r2SCAN predicts that the (1 0 0) surface of Br₂Cl₄Rb₂Ti [I4/mmm] (7.1 Å slab) has an ionization potential (IP) of 7.1 eV.
r2SCAN predicts that Al₄CuMo₁₀Rh [I4̄2m] has a density of electronic states g(E) within roughly 0.4 eV on either side of the Fermi level of 0.579 states/eV per atom and an enthalpy of mixing ΔH_mix from the P4̄m2 end members Mo₅CuAl₂ and Mo₅RhAl₂ of -6.374 meV per atom.
PBEsol predicts that a C substitutional on N (C_{N}) in B₃CaN₆Sr₄ [Im3̄m] (site fraction 1/12) has a density of electronic states g(E) within roughly 0.4 eV on either side of the Fermi level of 0.321 states/eV per atom.
HISS gives a (100) film of CaCo2Si2 (about 10 Å thick) a density of electronic states g(E) within roughly 0.2 eV on either side of the Fermi level of 0.282 states/eV per atom.